DFT results

Pd<sub>2</sub>Si (dipalladium silicide) in P-62m, (10-10) slab, Fe2P-type structure, 16.8 Å slab, relaxed in the 1×1 cell, cut between atomic planes 1.49 Å apart, with Pd and Si outermost on one side and Pd on the other, on the side cut with Pd and Si outermost, for the Si atom 1.86 Å below the outermost atom
functional: r2SCAN
remark: may depend on the slab's thickness; the slab may have begun to change phase, so it may depend on the thickness
atomic displacement along the outward surface normal from the bulk-truncated position: 0.05 Å
in-plane shift Δr<sub>∥</sub> from the bulk lattice site: 0.11 Å
Bader charge: 0.92 e
shortest silicon-palladium distance: 2.396 Å

InP in F-43m, (100) surface, 20.7 Å slab, relaxed in the 1×1 cell, cut between atomic planes 1.48 Å apart, with P outermost on one side and In on the other, on the side cut with P outermost, for the outermost P atom
functional: r2SCAN
remark: the clean faces are a reconstruction, which may need heat to form; may depend on the slab's thickness
atomic displacement along the outward surface normal from the bulk-truncated position: -0.95 Å
in-plane shift Δr<sub>∥</sub> from the bulk lattice site: 2.35 Å
Bader charge: -0.50 e
nearest-neighbour P-P distance: 2.213 Å
on-site magnetic moment m: 0.00 μB

CoAl (cobalt monoaluminide) in Pm-3m, (110) slab, Co site 0.18 Å under the highest surface atom, optimized 1×1 slab, 16.0 Å thick, cut between layers with spacing d = 1.99 Å, Co + Al termination at both top and bottom
functional: r2SCAN
atomic displacement along the outward surface normal from the bulk-truncated position: -0.08 Å
in-plane shift Δr<sub>∥</sub> from the bulk lattice site: 0.00 Å
Bader charge: -1.86 e
shortest cobalt-aluminum distance: 2.365 Å

W in Im-3m, step along [01-1] (that of faces tilted towards (111)) on the (211) surface, unreconstructed, one layer high, from the vicinal (322) surface with terraces 9.1 Å wide, for the W atom with 13 neighbours within 3.28 Å
functional: PBEsol
outward relaxation perpendicular to the vicinal surface relative to the bulk-terminated position: 0.12 Å
average bond length change relative to bulk: -0.6 %
centroid of the occupied d-projected DOS with respect to E<sub>F</sub>: -2.83 eV